First-principles data

r2SCAN0 gives zinc at the indium position (next to 1 As and 3 Sb) in InAl2As2Sb (#156) (substitution level 1/8) (remark: doubtful) a net magnetic moment of the simulation cell (spin only) of 0.000 Bohr magnetons and a highest spin moment of any atom of 0.000 Bohr magnetons.

r2SCAN+SOC gives a (10-10) slab of La6In2Al (#189) (14.6-Å-thick slab) a workfunction of 2.68 eV.

PET-OMat-S (machine-learned potential) gives Cu3SbTe4 (#121) a formation energy from the elements of -0.07 eV/atom.

r2SCAN+SOC gives the (11-20) surface of Y3PdAg2 (P-3m1) (7.5 Å film) (remark: doubtful: it includes the strain energy of another functional's geometry) a γ_surf of 1.09 J/m².

As measured, undoped SnS (orthorhombic, Pnma) has a band gap of 1.1 eV (approximate). GW (G0W0 from r2SCAN) gives Ca substituting for Sn in alpha-SnS (Pnma) (1 in 16) a computed largest energy gap near the Fermi level of 1.344 eV and a computed ε(lowest unoccupied) − ε(highest occupied) of 1.344 eV.

Experimentally, bulk Y3Co (Pnma) has a band gap of 0 eV (a metal, no gap). PBEsol predicts that a (001) slab of Y3Co (#62) (6.2-Å-thick slab) has a computed energy gap of 0.00 eV.

LDA gives the (100) surface of InAl2NP2 (Imm2) (9.4 Å film) a VBM depth below vacuum of 5.68 eV.

r2SCAN gives Mn3FeSi4 (R3) a near-Fermi-level density of states (DOS, window half-width ≈ 0.4 eV) of 0.415 states/eV per atom, a spin polarization ratio near the Fermi energy of -43.95 % and a highest spin moment of any atom of 2.177 Bohr magnetons.

MACE-MPA-0 (machine-learned potential) predicts that Ta3W2Mo (#10) has a mean atomic volume of 17.1 A^3/atom.

vdW-DF gives Hf2ZrTiPd4Ge8 (I4mm) a near-Fermi-level density of states (DOS, window half-width ≈ 0.4 eV) of 0.560 states/eV per atom.

r2SCAN+SOC gives MoRuAl (#107) a near-Fermi-level density of states (DOS, window half-width ≈ 0.2 eV) of 0.490 states/eV per atom and an average Fermi velocity of 4.559 10⁵ m/s.

rVV10 predicts that CaZnAsCl (#166) (remark: without LO-TO splitting) has a maximum zone-center phonon frequency (no LO-TO splitting) of 260 cm^-1.

HSE06 gives Cs2KIrH6 (Fm-3m) a computed energy gap of 3.94 eV.

r2SCAN gives ordered NbW0.5Mo0.5 (#123) a unit cell dimension a of 3.222 Å and a lattice constant c of 6.448 Å.

vdW-DF3-opt2 gives an atomically thin sheet of CuBiSeTe a VBM depth below vacuum of 5.12 eV.

LDA gives Bi substituting for Te (site 3 of 5) in Ga7Te10 (R32) (1 in 20) a computed largest energy gap near the Fermi level of 0.877 eV and a computed ε(lowest unoccupied) − ε(highest occupied) of 0.000 eV.

r2SCAN predicts that a (010) slab of LaPd2Sn2 (#12) (10.2-Å-thick slab) has a workfunction of 3.86 eV.

r2SCAN+D3(BJ) gives a (11-20) slab of Ti4SbN2S (#187) (6.4-Å-thick slab) a γ_surf of 1.98 J/m².

HSE06 gives a (11-20) slab of InMnGaF6 (#149) (5.4-Å-thick slab) a net magnetic moment μ of 0.56 μB per atom.

PET-OMat-S (machine-learned potential) predicts that CaPt3P (#107) has a min. optical phonon freq. at Γ (imag. as negative) of 83.54 cm^-1.

HISS gives a (11-20) slab of BiSF (#186) (4.0-Å-thick slab) a computed energy gap of 3.63 eV.

r2SCAN predicts that Ti2Mn2IrCoGe2 (#115) has a near-Fermi-level density of states (DOS, window half-width ≈ 0.4 eV) of 0.212 states/eV per atom.

HSE06 gives Ta5Nb3 (P4/mmm) a near-Fermi-level density of states (DOS, window half-width ≈ 0.2 eV) of 1.230 states/eV per atom.

r2SCAN gives CsCO3 (#167) a mean atomic volume of 23.6 A^3/atom.